First-principles data

(100)-oriented La₃Ni₇Cu₂ surface (C2/m, #12), 4.1 Å slab by DFT-PBEsol → work function Φ 3.51 eV
La₃ZrSb₅ (P6₃/mcm, #193), neutral vacant Sb site (7-fold site), 36 atoms/cell by vdW-DF2 → DOS within ~0.4 eV of E_F 0.337 states/eV per atom
MgRh₂Ni (I4̄m2, #119), neutral vacant Rh site (site 2 of 2), relative to the pure elements, supercell of 32 atoms by r²SCAN+rVV10 → E_f 1.46 eV
(110)-oriented Sb₂OS₂ surface (Cmc2₁, #36), 14.8 Å slab by vdW-DF-cx → ionization energy 5.55 eV
WMnFeAl (F4̄3m, #216) by DFT-PBEsol → DOS within ~0.2 eV of E_F 0.251 states/eV per atom, mean carrier speed at the Fermi energy 2.189 10⁵ m/s, Voigt–Reuss–Hill shear modulus 150.8 GPa, E_VRH 380.1 GPa, elastic tensor component C11 461.9 GPa, elastic tensor component C12 166.1 GPa
In₄Ga₂P₃As₃ (P4̄m2, #115), neutral As-on-In antisite (site 1 of 2), relative to the pure elements, supercell of 24 atoms by PET-OMat-S+D3(BJ) (machine-learned potential) → E_f 1.59 eV
CuP₂O₄H₄ (P2₁/c, #14), neutral vacant O site (site 2 of 2), 44 atoms/cell by DFT (LDA) → total spin moment per cell 0.000 Bohr magnetons, largest on-site spin moment 0.000 Bohr magnetons
In₂Al₆P₅As₃ (P3m1, #156), neutral In-on-P antisite (site 5 of 5), relative to the pure elements, supercell of 48 atoms by r²SCAN+rVV10 → E_f 4.12 eV
YRh₄Ga₆ (P6̄m2, #187) by r²SCAN+SOC → DOS within ~0.4 eV of E_F 0.378 states/eV per atom
Hf₄NbS₁₀ (C2/m, #12), Cl substituting for S (site 3 of 5), site fraction 1/30 by HSE06+D3(BJ) (remark: doubtful: the cells may differ in a second way, such as a distortion that only some of them made, so their differences needn't come from the stated change) → substitution energy E_sub -0.47 eV
Zr2Ge (I4/mcm), (101) surface, 8.3 Å film by DFT-r2SCAN → work function Φ 3.41 eV
Ni₂Nb₄S₈TeSe₃ (P1, #1) by r²SCAN+D3(BJ) → atomic volume 20.1 Å3/atom
CrCoNiPt (Pmmm) by PET-OMat-S (machine-learned potential) → B_0 158 GPa
WRu2Zn (Fm-3m), (110) surface, 6.4 Å film by vdW-DF3-opt1 → calculated bandgap energy 0.00 eV
Sr2NiCuP2 (P-6m2), (11-20) surface, 5.9 Å film by DFT-HSE06 → DOS within ~0.2 eV of E_F 0.123 states/eV per atom
KGa (Pnma, #62), neutral vacant Ga site, 32 atoms/cell by DFT-r2SCAN → average displacement of first-nearest-neighbor atoms away from the defect site -1.002 Å, displacement d_max of the most displaced host atom 1.003 Å
SrMg2Pt (Cmcm), (001) surface, 12.2 Å film by DFT-r2SCAN → ⟨d_NN⟩ 2.828 Å, film thickness (nucleus to nucleus) 11.03 Å, shortest interatomic contact 2.690 Å
V₄ZnGeC₂ (P6̄m2, #187), N substituting for C, site fraction 1/8 by mBEEF → DOS within ~0.4 eV of E_F 0.660 states/eV per atom
MgYAgAu (I4/mmm, #139) by DFT-PBEsol → atomic volume 20.2 Å3/atom
(100)-oriented NbRuNiAl surface (I4̄m2, #119), 6.0 Å slab by DFT-HSE06 → calculated bandgap energy 0.00 eV
rhombohedral BiAlO₃ (R3c, #161), Ta substituting for Al, site fraction 1/8 by DFT (LDA) (remark: doubtful: it includes the strain energy of another functional's geometry) → substitution energy E_sub 2.58 eV
Ti₂Co₆B (Fm3̄m, #225), Pt substituting for Co, site fraction 1/24 by r²SCAN+rVV10 (remark: doubtful: it includes the strain energy of another functional's geometry) → substitution energy E_sub -0.61 eV
LaIrPd (Imma, #74) by DFT-HSE06 → B_0 148 GPa
SrGa₂Al (Pnma, #62) by DFT-PBEsol → atomic volume 22.3 Å3/atom
Sc5Co4Sn (P4/mmm), (110) surface, 4.3 Å film by DFT-PBEsol → magnetic moment 0.14 μ_B/atom
CoAg₂Al₂ (I4mm, #107), In substituting for Al (12-fold site), site fraction 1/10 by r²SCAN+rVV10 → substitution energy E_sub 0.30 eV
CsBC4N4 (C2/c), Ge substituting for B, 1 in 4 by DD-r²SCANH → calculated largest eigenvalue gap in the neighborhood of the Fermi level 5.717 eV, calculated HOMO-LUMO gap 3.601 eV, total spin moment per cell 1 Bohr magnetons, largest on-site spin moment 0.210 Bohr magnetons
BeHg₂Te₃ (Cmc2₁, #36) by HISS → calculated bandgap energy 1.52 eV
chalcopyrite ZnSnN₂, As substituting for N, site fraction 1/16 by r²SCAN+D3(BJ)-ATM → substitution energy E_sub 1.58 eV
NbRhNi4 (F-43m), Pd substituting for Rh, 1 in 4 by BEEF-vdW → substitution energy E_sub -0.13 eV
AgCr₄MnSe₈ (I4̄m2, #119) by DFT-HSE06 → DOS within ~0.4 eV of E_F 0.199 states/eV per atom, spin polarization near E_F 63.49 %, largest on-site spin moment 4.429 Bohr magnetons
WRh (P4/mmm) by DFT-PBEsol (remark: without LO-TO splitting) → highest Γ-point phonon frequency 188 cm^-1